DFT results

1. cubic InPd₆Y₁₂ (Im3̄, no. 204): r2SCAN interband ε2 (3 eV) 8.5, interband ε2 (5 eV) 6.6
2. orthorhombic Pd₂PtSi (Fmmm, no. 69): r2SCAN interband ε2 (3 eV) 14, interband ε2 (5 eV) 7.5
3. Ni2IrSi (Fmmm): r2SCAN interband ε2 (3 eV) 17, interband ε2 (5 eV) 7.8
4. orthorhombic InPt₃Sn₂Y₃ (Amm2, no. 38): r2SCAN interband ε2 (0.5 eV) 13, interband ε2 (0.75 eV) 9.4, interband ε2 (1 eV) 9.6, interband ε2 (1.25 eV) 20, interband ε2 (1.5 eV) 27, interband ε2 (2 eV) 20
5. monoclinic GaIn₂ (C2/m, no. 12): r2SCAN interband ε2 (0.5 eV) 98, interband ε2 (0.75 eV) 72, interband ε2 (1 eV) 60, interband ε2 (1.25 eV) 47, interband ε2 (1.5 eV) 37, interband ε2 (2 eV) 20
6. tetragonal AsBaGaIr₂ (I4mm, no. 107): r2SCAN interband ε2 (0.5 eV) 13, interband ε2 (0.75 eV) 17, interband ε2 (1 eV) 18, interband ε2 (1.25 eV) 18, interband ε2 (1.5 eV) 20, interband ε2 (2 eV) 13
7. monoclinic IrMg₆Zn₅ (P2/m, no. 10): r2SCAN interband ε2 (0.5 eV) 139, interband ε2 (0.75 eV) 87, interband ε2 (1 eV) 60, interband ε2 (1.25 eV) 48, interband ε2 (1.5 eV) 37, interband ε2 (2 eV) 21
8. SrLaRh5As2 (P4/mmm): r2SCAN interband ε2 (0.5 eV) 39, interband ε2 (0.75 eV) 31, interband ε2 (1 eV) 49, interband ε2 (1.25 eV) 39, interband ε2 (1.5 eV) 29, interband ε2 (2 eV) 18
9. orthorhombic Be₅Rh₃ (Cmmm, no. 65): r2SCAN interband ε2 (0.5 eV) 22, interband ε2 (0.75 eV) 29, interband ε2 (1 eV) 27, interband ε2 (1.25 eV) 30, interband ε2 (1.5 eV) 30, interband ε2 (2 eV) 21
10. Ag8Au3 (C2/m): r2SCAN interband ε2 (0.5 eV) 77, interband ε2 (0.75 eV) 29, interband ε2 (1 eV) 11, interband ε2 (1.25 eV) 5.1, interband ε2 (1.5 eV) 2.9, interband ε2 (2 eV) 1.2
11. cubic C₃NZr₄ (Pm3̄m, no. 221): r2SCAN interband ε2 (3 eV) 9.9, interband ε2 (5 eV) 10
12. trigonal Ag₆MgSr₂ (P3̄m1, no. 164): r2SCAN interband ε2 (3 eV) 2.6, interband ε2 (5 eV) 3.1
13. Zr4RuN2 (Cmcm): r2SCAN interband ε2 (3 eV) 13, interband ε2 (5 eV) 11
14. Ti10PdSb5 (I422): r2SCAN interband ε2 (0.5 eV) 74, interband ε2 (0.75 eV) 55, interband ε2 (1 eV) 40, interband ε2 (1.25 eV) 31, interband ε2 (1.5 eV) 21, interband ε2 (2 eV) 13
15. Y6SnGe2Se3 (C2/m): r2SCAN+rVV10 interband ε2 (3 eV) 8.7, interband ε2 (5 eV) 7.2
16. orthorhombic MoNiPd (Imm2, no. 44): r2SCAN interband ε2 (0.5 eV) 49, interband ε2 (0.75 eV) 56, interband ε2 (1 eV) 52, interband ε2 (1.25 eV) 39, interband ε2 (1.5 eV) 37, interband ε2 (2 eV) 35